DFT results

PbCdSn<sub>3</sub>Te<sub>5</sub> (space group Cm, no. 8) / GGA-PBEsol (remark: doubtful: the cell and its end members may not have kept one structure) / energy of mixing from PbSn4Te5 and PbCd4Te5 in the I4/m structure: 4.259 meV/atom